{"compound": "bare β-Si₃N₄ (0001) surface", "system": "surface Si atom (bonded to 3 N, and to Cl of the adsorbate; 0.3 Å below the adsorbate-free surface's top heavy atom) beside intact adsorbed AlMe2Cl, areal coverage of 0.67 per square nanometer", "method": "HSE06 ΔSCF on r2SCAN+rVV10 geometries", "remark": "its lab check passed, but had no case like this; the surface is metastable, as it has a lower form; at best metastable, as a reacted form is lower", "Si 2p3/2 core-electron binding energy (CEBE) from the adsorbate-free substrate's vacuum level on a scale anchored to one measured line [eV]": 108.28, "Si 2p3/2 chemical shift referenced to the substrate's own Si 2p3/2 line [eV]": 1.47}